Calculated properties

Within DFT (r2SCAN), Br migration by the interstitial mechanism in TaN [P-62m] (at rest Br takes a site of N and pushes that atom out, at the highest saddle for diffusion in three dimensions, Br next to 5 Ta and 4 N, host N displaced off the lattice sites) is found to have a lowest of the three local vibrational mode energies of Br (host atoms fixed) of 18 meV, an intermediate ħω of the three localized Br modes in a rigid host lattice of 40 meV and a highest vibrational mode energy ħω of Br (host atoms fixed) of 52 meV.

Br at an interstitial site (Br_{i}) in RuSi [Pm-3m, #221] (most stable site, Br next to 2 Si and 4 Ru, host Si displaced off the lattice sites) was studied in DFT (r2SCAN), where its lowest of the three local vibrational mode energies of Br (host atoms fixed) equals 26 meV, its intermediate ħω of the three localized Br modes in a rigid host lattice equals 26 meV and its highest vibrational mode energy ħω of Br (host atoms fixed) equals 37 meV.